crystal; space group; case; theory; remark; result
Ni2Si; Pnma; B incorporated on the Si sublattice; DFT-r2SCAN; -; "relaxation volume in a 192-site supercell -5.5 Å³; separation between the defect atom and its nearest Ni neighbour 2.06 angstrom; B defect-atom offset from the site center, Δr 0.14 angstrom; Bader charge on the B point-defect atom -0.19 e"
amorphous Al2O3 with 7.2 OH/nm²; -; "reaction O-H* + MoOCl4 → O-MoOCl3* + HCl at a full inhibitor layer of ethanol (bound by EtOH + OH* → C2H5O* + H2O; 5.4 per nm²), less one molecule per cell,, 1.11 nm² cell, gas at 10 Pa"; transition-state theory on HSE06-D3(BJ)//r2SCAN+rVV10; "not checked against measurements; from a constrained structure, not a true saddle; one patch of a glass that a learned potential made; the slab has a lower form; with estimated vibrations"; "log10 of the net turnover frequency in s⁻¹ at 250 °C, neglecting competing reactions -11.8; log10 of the net turnover frequency in s⁻¹ at 400 °C, neglecting competing reactions -9.3; log10 of the net turnover frequency in s⁻¹ at 550 °C, neglecting competing reactions -7.6"
bare CoSi2(111), ending in a Si-Co-Si trilayer; -; C atom (bonded to H and 2 C, and to Co of the surface) of intact adsorbed hexafluoroacetylacetone (enol), coverage 0.91 per nm²; RPBE ΔSCF on r2SCAN+rVV10 geometries; its lab check passed, but had no case like this; C 1s binding energy (referenced to the Fermi level, calibrated to one measured line) 284.30 eV
TiSi2(001) (Strukturbericht C54, clean surface); -; O atom (bonded to H, and to Ti of the surface) of intact adsorbed OH, coverage 0.64 per nm²; r2SCAN ΔSCF on r2SCAN+rVV10 geometries; "not checked against measurements; the thin slab distorts; the surface is metastable, as it has a lower form"; "XPS chemical shift of O 1s vs. O bonded to 2 H in H2O(g) (adsorbate-free surface work function added) -5.19 eV; initial-state O 1s binding energy shift (vs. O bound to 2 H in gaseous H2O, work function of the adsorbate-free surface added) -0.47 eV; final-state (FS) term of the O 1s CLS (ref. O bound to 2 H in H2O gas, adsorbate-free surface WF added) -4.72 eV"
a-Si3N4 with an areal density of 4.3 per nm² for NH2 and 4.3 per nm² for NH; -; full inhibitor layer of dichlorodimethylsilane (bound by SiMe2Cl2 + H* → SiC2H6Cl* + HCl), 1.16 nm² cell, 2.6 molecules per nm²; HSE06-D3(BJ)//r2SCAN+rVV10; "r2SCAN+rVV10 missed its lab check on layers' densities and losses; one patch of a glass that a learned potential made; the slab has a lower form"; "average energy change of the reaction per molecule -0.16 eV; reaction energy of putting back the most weakly held molecule 0.03 eV"
amorphous Ta2O5 with 4.7 OH/nm²; -; inhibitor layer of pyridine (bound by pyridine → pyridine*), 1.27 nm² cell, 0.8 molecules per nm²; transition-state theory on ωB97M-V//r2SCAN+rVV10; "r2SCAN+rVV10 missed its lab check on layers' densities and losses; one patch of a glass that a learned potential made; the slab has a lower form"; "log10 of the molecular desorption rate constant in s⁻¹ at 150 °C 0.2; log10 of the molecular desorption rate constant in s⁻¹ at 250 °C 3.4; log10 of the molecular desorption rate constant in s⁻¹ at 350 °C 5.6; log10 of the molecular desorption rate constant in s⁻¹ at 450 °C 7.1"
a-InGaZnO4 (cooling rate 270 K/ps); -; "O atom (bonded to 2 In, 1 Ga and 1 Zn; 2.53 Å from the defect) at an O vacancy holding two H (charge +2; as one H on metal and a hydroxyl; the missing O was bonded to 2 In and 2 Ga; nearest metals Ga at 1.8 Å, In at 2.0 Å, Ga at 2.4 Å, In at 2.6 Å and In at 3.7 Å)"; LAK on r2SCAN geometries; "such values missed their lab check; a learned potential made the glass"; C_Q (e²qQ/h) of ¹⁷O 4.04 MHz
TaF4(NH2)⁻(g) → TaF4(g) + NH2⁻(g); -; -; ωB97M-V//ωB97X-D3(BJ); not checked against measurements; E_diss at 0 K 4.34 eV
bare ruthenium(0001); -; "reaction Ru(EtCp)2 → C14H17Ru* + H* (by C-H scission; Ru(EtCp)2 = bis(ethylcyclopentadienyl)ruthenium) at a full inhibitor layer of hexanethiol (bound by HexSH → C6H13S* + ½ H2; 5.7 per nm²), 1.57 nm² cell, gas at 10 Pa"; transition-state theory on rev-vdW-DF2//r2SCAN+rVV10; "not checked against measurements; a structure isn't fully relaxed; from a constrained structure, not a true saddle; the inhibitors move aside, over an unknown barrier; with estimated vibrations"; "Arrhenius activation energy of the reaction from the adsorbed state at 250 °C 6.47 eV; log10(k/s⁻¹) from the adsorbed state at 250 °C -49.5; lg of the reactive collision probability at the surface at 250 °C -65.5"
CuAl2; I4/mcm; Ru diffusion by exchange with a vacancy, on Al's site, paired with a vacancy of Al; optB86b-vdW on r2SCAN geometries; "not checked against measurements; a lower resting form in this method isn't counted; an upper bound; activation energies built on it missed their lab check"; "3D migration barrier 0.92 eV; highest saddle-point energy for solute jumps, relative to the most stable solute–vacancy pair 0.92 eV"
gas-phase reaction BH2(OiPr) → BH(OiPr) + H; -; -; a collision-limit estimate on CCSD(T)//PBE0-D3(BJ); not checked against measurements; "log10(k∞,max/s⁻¹) at 200 °C -31.1; log10(k∞,max/s⁻¹) at 300 °C -22.7; log10(k∞,max/s⁻¹) at 400 °C -16.8"
an antiparallel bilayer of HfS2 in AbC CbA stacking; -; sites lettered from the bottom, anions in capitals; rev-vdW-DF2; "not checked against measurements; sensitive to the choice of valence shells"; "total energy minus that of the AbC AcB-stacked structure 59.33 meV per unit cell; spacing of the atomic planes bounding the van der Waals gap 3.492 angstrom"
clean (110) surface of molybdenum; -; N atom (bonded to H, N and C, and to Mo of the surface) of intact adsorbed 1,2,4-triazole, coverage 0.89 per nm²; r2SCAN ΔSCF on r2SCAN+rVV10 geometries; not checked against measurements; "core-level N 1s binding-energy shift (relative to N bonded to H, C and N in gaseous triazole, after adding the adsorbate-free surface's work function) -2.55 eV; initial-state part of the N 1s shift (relative to N bonded to H, C and N in gaseous triazole, after adding the adsorbate-free surface's work function) 0.66 eV; final-state (screening) part of the N 1s shift (relative to N bonded to H, C and N in gaseous triazole, after adding the adsorbate-free surface's work function) -3.21 eV"
a-HfAl2O5; -; reaction Hf-O + H2O → Hf-OH + H-O of one molecule with one Hf-O bond, at one 3.89 Å bond picked for a low transition state and for a low product, with the attacked Hf bonded to 6 O, and the leaving O to 1 Al and 2 Hf at angles of 64°, 67° and 134° to the bond, with the molecule beside it, before it reacts; r2SCAN+rVV10; "a learned potential made the glass; other bonds change too"; "interatomic distance from the attacked Hf center to the leaving-group O 3.75 angstrom; distance between the attacked Hf and the O of the molecule 2.29 angstrom; d(O_molecule–H_transferred) 1.03 angstrom; distance between the leaving O and the transferred H 1.55 angstrom"
a regular O atom near the interface of amorphous Al2O3 on amorphous InGaZn4O7; -; 1.4 Å into the amorphous InGaZn4O7 from interface 2, total charge +1, reaction: O-H → H on another O, sought towards the channel's middle; DFT-HSE06; "one path at one site in one model; not checked against measurements"; "forward energy barrier 0.19 eV; reverse barrier 0.68 eV; reaction energy (negative = exothermic) -0.49 eV"
amorphous In-Ga-O with In:Ga = 2:1; -; "O atom (bonded to 2 In and 1 Ga; 1.62 Å from the defect) at interstitial H (charge -1; as a hydroxyl; nearest metals Ga at 2.4 Å, In at 2.7 Å, In at 2.8 Å, In at 2.8 Å and In at 3.2 Å)"; HSE06 on r2SCAN geometries; "such values missed their lab check; a learned potential made the glass; it may ionize in a larger cell; metals trap two of the electrons, and in HSE06 such forms are almost never as stable as charge +1"; C_Q (e²qQ/h) of ¹⁷O 2.31 MHz
wurtzite GaN with Zn on 16.7% of the cation sites and Si on 16.7% of the cation sites; -; (0001) film at -2% biaxial strain, one quasi-random Ga32Zn8Si8N48 cell; DFT-r2SCAN; the same calculation in HSE06 missed its lab check; calculated band gap E_g (counting any defect levels) 1.75 eV
Al2O3 on gallium-terminated (001) GaAs; -; "O atom (bonded to 3 Al at 1.81 to 1.90 Å; 5.2 Å into the amorphous Al2O3 from the interface) in a stack"; DFT-HSE06; one small model of the interface; IAO atomic charge of oxygen in the electronic ground state -0.88 e
gas-phase ion-pair formation e⁻ + HfCpMe → HfMe⁺ + Cp⁻ + e⁻; -; -; ωB97M-V//ωB97X-D3(BJ); "not checked against measurements; spin-contaminated"; reaction threshold energy from thermochemistry at 0 K 8.95 eV
a free-standing (001) film of 6 cation layers cut from polar orthorhombic (Pca21) HfO2; -; polar axis c, 1×2 cell, with 2 × (OH⁻ added on the positive face and H⁺ added on the negative face), doped with 2 Dy for Hf and 1 O vacancy per 52 Å² cell, dopants in the outermost cation layer at the polarization's positive face; r2SCAN on r2SCAN+rVV10 geometries; "not checked against measurements; includes a lasting rearrangement of the host; sensitive to the arrangement of H"; dopant-induced shift in the vacuum-level step ΔE_vac (P+ surface minus P− surface) 0.09 eV
gas-phase dissociative electron attachment e⁻ + SiMe3(NC4H8) → SiMe2(NC4H8)⁻ + CH3; -; ligand: pyrrolidino; CCSD(T)//ωB97X-D3(BJ); not checked against measurements; reaction threshold energy from thermochemistry at 0 K 2.95 eV
(101)-oriented alpha-cristobalite SiO2 with 4.9 Q3 Si-OH surface sites per nm²; -; "band of the symmetric Hf-O stretch of O bonded to two Hf (mixed with the skeletal bend at Hf bonded to three Cl and two O; one mode per cell) at the reacting site after the step Hf-O-H* + HfCl4 → Hf-O-HfCl3* + HCl (earlier: HfCl4 binds at O-H and loses Cl as HCl, then H2O replaces the grafted group's Cl with OH, releasing HCl (three times)), 1.6 nm² cell"; r2SCAN+rVV10; "not checked against measurements; the product may have lower forms; less sure, as it couples to atoms that were held"; IR intensity per cell with the field normal to the surface 13 km/mol
beta-Ga2O3; C2/m; Si on Ga's site next to a vacancy of Ga, charge -1, spin 1/2, on the Ga site with 4 O at a mean 1.84 Å and the Ga site with 4 O at a mean 1.84 Å, about Cs symmetry, nucleus: O with 3 Ga at 2.01 to 2.07 Å, with the most spin; r2SCAN on HSE06 geometries; "this charge is never the stable one; in a test radical the isotropic part was over 25% off the all-electron value"; "isotropic hyperfine interaction with the oxygen-17 nucleus -96.1 MHz; A_dip(¹⁷O) (A∥ = A_iso + 2A_dip) -118 MHz"
gaseous RhCp(chd)⁻; -; doublet, rearranged, anion of: (1,3-cyclohexadiene)(cyclopentadienyl)rhodium; ωB97X-D3(BJ); the ion is at best metastable; zero-point vibrational energy (ZPVE) 5.607 eV
gaseous MoI4; -; -; r2SCAN-D4//ωB97X-D3(BJ); the singlet is spin-contaminated, so the true gap may be twice this; ΔE_ST (singlet minus triplet) 39.8 kJ/mol
CCN* dissociation into CN* and C* on the Al-terminated γ-TiAl(110) surface; -; -; harmonic transition-state theory on r2SCAN+rVV10//rev-vdW-DF2; "the same calculation in rev-vdW-DF2 missed its lab check on barriers; the slab's lower magnetic state isn't used"; "log10(k_f/s⁻¹) at 200 °C 0.7; log10(k_f/s⁻¹) at 300 °C 2.9; log10(k_f/s⁻¹) at 400 °C 4.5; log10 of the site-normalized backward rate constant in s⁻¹ at unit coverages, 300 °C 3.8"
isolated neutral Pd–Bi atom pair; -; lowest electronic state found, classical scattering by the repulsive part of the potential, by centre-of-mass energy; scalar-relativistic PBE0; not checked against measurements; "MTCS at 100 eV 5.77 Å²; MTCS at 300 eV 3.82 Å²; MTCS at 1000 eV 2.20 Å²; MTCS at 3000 eV 1.24 Å²"
the gas-phase ion-pair formation e⁻ + AlH(vinyl) → AlH⁺ + C2H3⁻ + e⁻; -; -; PBE0-D3(BJ)//ωB97X-D3(BJ); not checked against measurements; reaction threshold energy from thermochemistry at 0 K 10.02 eV
AlN(10-10), with one F on each top Al and one H on each top N; -; band of the N-H stretch of weakly hydrogen-bonded NH bonded to three Al (6 modes per cell), 0.9 nm² cell; r2SCAN+rVV10; -; "position of the band's lowest-lying mode in the harmonic approximation 3355 1/cm; ω_harm (highest mode of the band) 3361 1/cm"
missing O atom near the interface of amorphous ZrO2 with amorphous Al2O3; -; 1.8 Å into the amorphous ZrO2 from interface 1, at a site bonded to 4 Zr, Fermi level at the VBM of amorphous ZrO2, against O2 molecules; HISS; "one site in one model; not checked against measurements"; "formation energy of the +1 charge state 0.77 eV; formation energy of the 0 charge state 6.05 eV"
[RuF(OH)3(H2O)2](aq); -; octahedral, triplet; ωB97M-V/SMD//B3LYP-D4 with no outer waters; -; "HOMO level -9.724 eV; LUMO eigenvalue (state may have diffuse character) -0.891 eV; continuum solvation energy -178.9 kJ/mol; electric dipole moment (μ) 10.07 D"
WSi2; I4/mmm; -; DFT-r2SCAN; not checked against measurements; bulk Sharvin conductance per unit area in the [1-10] direction at 300 K 0.131 ×10¹⁵ S/m²